Computed values

Compound  System  Functional  Remark  Result
Pd/AlN(0001) Schottky contact  -  r2SCAN with HSE06 band edges  this method failed its lab check  n-type Schottky barrier 3.19 eV; p-type Schottky barrier 2.42 eV
Al0.5Ga0.5Sb/Al0.625Ga0.375Sb on GaSb(001)  -  HSE06 with spin–orbit coupling  -  conduction band discontinuity ΔE_c (positive if higher in the second layer) 0.061 eV; valence band discontinuity ΔE_v (positive if higher in the first layer) 0.056 eV; computed band gap of the first layer 1.184 eV; computed band gap of the second layer 1.302 eV
TbMg(110)/YF3(010)  -  r2SCAN+rVV10  -  minimum distance across the interface d_min 2.04 angstrom; interface dipole (ID) 0.71 eV
ZrOS(110)/Bi2MoO6(100) junction  -  r2SCAN+rVV10 with HSE06 band edges  -  valence band discontinuity ΔE_v (positive if higher in the film) 1.35 eV; conduction band discontinuity ΔE_c (positive if higher in the film) 1.78 eV
ε-GaSe(0001)/CsO(010) junction  -  r2SCAN+rVV10 with HSE06 band edges  -  valence band discontinuity ΔE_v (positive if higher in the film) -0.89 eV; conduction band discontinuity ΔE_c (positive if higher in the film) -2.34 eV
Rh2Sn on β-Ga2O3(-201)  -  r2SCAN  -  interface energy E_int 1.36 J m⁻²
Fm-3m Pt(111) on P42/mcm AgTaF6(102)  -  r2SCAN+rVV10  -  minimum distance across the interface d_min 2.35 angstrom; interface dipole (ID) -1.44 eV
ZnO/Zn0.875Mg0.125O heterostructure grown on GaN(10−10)  -  HSE06 with spin–orbit coupling  -  conduction band discontinuity ΔE_c (positive if higher in the second layer) 0.166 eV; computed band gap of the first layer 2.475 eV; computed band gap of the second layer 2.742 eV
Ge0.0625Si0.9375/Ge0.1875Si0.8125 heterostructure grown on Ge0.0625Si0.9375(001)  -  HSE06 with spin–orbit coupling  -  conduction band discontinuity ΔE_c (positive if higher in the second layer) 0.046 eV; valence band discontinuity ΔE_v (positive if higher in the first layer) -0.131 eV; computed band gap of the first layer 1.094 eV; computed band gap of the second layer 1.010 eV
ZnO(10-10)/HfO2(001) [Pbca]  -  r2SCAN+rVV10  -  work per unit area to separate the interface into two free surfaces 1.57 J m⁻²; minimum distance across the interface d_min 1.94 angstrom; interface dipole (ID) -0.52 eV
substitutional Sn on the Si site at the MoSi2(110)/Si(111) interface  incorporated dose: 1.95x10^14 at/cm2  r2SCAN  a nearly equal site gives another shift; an idealized interface; this method failed its lab check  n-type Schottky barrier height 0.27 eV; Φ_Bp 0.51 eV
Pd(001) in contact with cubic perovskite-structured SrMoO3(110)  -  r2SCAN+rVV10  -  reversible work per unit area to separate the interface into two free surfaces 2.10 J m⁻²; effective work of adhesion min(W_sep, 2γ_metal) 2.10 J m⁻²; contact angle 90 deg; metal–substrate distance 1.64 angstrom
MoSTe on WSi2N4  -  HSE06 with r2SCAN's spin-orbit shift  -  computed band gap of the bottom layer 2.730 eV; computed band gap of the top layer 1.490 eV
2D heterostructure TeO2/MoTe2  -  r2SCAN+rVV10  -  interlayer binding energy 15.93 meV/Å^2; d_int 3.356 angstrom; interfacial dipole shift -0.051 eV
HfO2/Cr3Ta interface  -  r2SCAN  a learned potential made the glass  workfunction of the detached gate metal 3.952 eV; unrelaxed interfacial separation energy per unit area 3.278 J m⁻²
Al2O3/crystalline Ni3Al interface, interfacial oxygen 4.5 nm⁻²  -  r2SCAN with HSE06 band edges  a learned potential made the glass; doubtful  p-type Schottky barrier 3.143 eV
SnO(001)/CdP2(100)  -  r2SCAN+rVV10  -  work per unit area to separate the interface into two free surfaces 0.49 J m⁻²; minimum distance across the interface d_min 3.09 angstrom; interface dipole (ID) -0.40 eV
Pt2Ga3/β-Ga2O3(001) Schottky contact  -  r2SCAN with HSE06 band edges  this method failed its lab check  n-type Schottky barrier 1.22 eV; p-type Schottky barrier 2.97 eV
BaPd(010)/SrIn2O4(001) Schottky contact  -  r2SCAN+rVV10 with HSE06 band edges  this method failed a lab check: a barrier's change between two metals on one substrate  n-type Schottky barrier -0.08 eV; p-type Schottky barrier 3.57 eV
AlP(100)/SrTe(100) junction  -  r2SCAN+rVV10 with HSE06 band edges  -  valence band discontinuity ΔE_v (positive if higher in the film) -0.02 eV; conduction band discontinuity ΔE_c (positive if higher in the film) 0.04 eV
Rh(001) on BiOCl(001) (matlockite structure)  -  r2SCAN+rVV10 with HSE06 band edges  -  n-type Schottky barrier 0.13 eV
Hf0.8Al0.2O1.9/Ge heterojunction  -  r2SCAN  a learned potential made the glass; this method failed its lab check  dielectric layer mass density 7.823 g/cm3; gate dielectric optical permittivity ε_opt 3.777
P63/mmc Co(10-11) on F-43m YNiSb(110)  -  r2SCAN+rVV10 with HSE06 band edges  this method failed a lab check: a barrier's change between two metals on one substrate  n-type Schottky barrier 0.13 eV; p-type Schottky barrier 0.27 eV
cubic SrZrO3(100)/CoO(100) junction  -  r2SCAN+rVV10 with HSE06 band edges  -  valence band discontinuity ΔE_v (positive if higher in the film) -1.51 eV; conduction band discontinuity ΔE_c (positive if higher in the film) -0.27 eV